First-principles data

rev-vdW-DF2//r²SCAN+rVV10 gives the reaction MoOCl4 → MoOCl3* + Cl* on monoclinic HfO2(-111) hydroxylated to 2.3 OH/nm² at terminal sites and 2.3 OH/nm² at bridging sites (1.31 nm² of surface per supercell) (remark: r2SCAN+rVV10 missed its lab check on barriers; a higher saddle may lie on the way; a lower path may exist; includes a surface proton's move; other bonds change too; the adsorbed molecule has a nearly broken bond) an activation energy from the adsorbed state of 0.53 eV.